Calculated properties

Formula  Space group  System  Theory  Calculated E_g [eV]  expt.
rock-salt barium oxide  -  -  HSE06  3.3  band gap = 3.9 eV
Sr2Mn2OTe2F2  I4/mmm, No. 139  uniaxial strain ε = -0.5% along [110]  sX-LDA  2.8  -
β-silicon nitride  P63/m, No. 176  shear strain of +2.25% between the [0001] and [11-20] directions  N12-SX  6.1  unstrained Si3N4 (amorphous): band gap = 5.0 eV (stoichiometric)
CdLuNO  Pmma  on the lattice of MgLuNO  r²SCAN-L  0.7  -
BeCd3S4  P-43m, No. 215  (001) biaxial strain, ε = +0.5%  M08-HX  4.8  -
Mg3ZnO4  Cmmm, No. 65  under 2 GPa  HSE06  5.4  -
Na3GaP2O8  C2/m, No. 12  -  r²SCANh  5.8  -
MgZr2In  Cmmm  -  PBEsol  0.0  -
NbNi  P21/m, No. 11  -  PBEsol+DMFT  0.0  -
manganese(II) sulfide (MnS)  I-4m2, No. 119  -  PBEsol+SOC  0.7  -
fcc calcium  -  -  r2SCAN  0.0  band gap = 0 eV (fcc, a metal, no gap)
HfTiN2O  I4mm, No. 107  (110) biaxial strain, ε = +1.6%  PBEsol  0.9  -
SrSbBiO6  P312  -  OFR2  1.8  -
Ti3TaNi2  Fmm2, No. 42  with the lattice vectors of Zr3TaNi2  r2SCAN  0.0  -
In2Ga2PAs3  P3m1, No. 156  uniaxial strain ε = +3.6% along [0001]  vdW-DF3-opt2  0.0  -
ScAlN2  R-3m, No. 166  under 2.5 GPa  PBEsol  0.7  -
InGa2P2As  I-4m2, No. 119  -  HSE06  1.6  -
AgInSiS4  I-4, No. 82  with the lattice vectors of AgInSiSe4  r2SCAN  1.9  -
D019 Fe3Sn  P63/mmc, No. 194  uniaxial strain ε = +1% along [1-100]  r2SCAN  0.0  -
Sc2ZnAl  P4/mmm, No. 123  (110) biaxial strain, ε = +2%  HSEsol  0.0  -
Sc3BiSe4Te2  Cm, No. 8  -  optB88-vdW  0.9  -
TiHfO4  I41/a, No. 88  with the lattice vectors of TiGeO4  HSE06  5.3  TiHfO4 (orthorhombic, Pbcn): optical gap = 3.42 eV (nanostructure, nanocrystalline sputtered film, allowed indirect transition, optical transmission)
Cu2CrS4  P-42m  +2% biaxial strain in the (001) plane  HSE06  1.1  -
InGa3P3As  R3m  -1.5% biaxial strain in the (0001) plane, other dimensions held  r²SCAN0  2.2  -
Sc2Sn  P63/mmc, No. 194  -  PBEsol  0.0  -
KLaSe2  R-3m, No. 166  with the lattice vectors of KSmSe2  HSE06  2.9  -
ZrVMo  Imma, No. 74  -  HSE06  0.0  -
CsRb3Ni2O4  Amm2, No. 38  -  r²SCAN50  7.4  -
NbW2S4Te2  Cm, No. 8  under 3 GPa  HSE06+D3(BJ)  0.0  -
Ta8AlGaGe2  P422, No. 89  +2.4% biaxial (001) strain at constant perpendicular cell length  HSE06  0.0  -
YInSe2S  Cc  -  HSE06  1.9  -
W2Ti2S7Se  P3m1  +3% biaxial strain in the (0001) plane, other dimensions held  HSEsol  0.0  -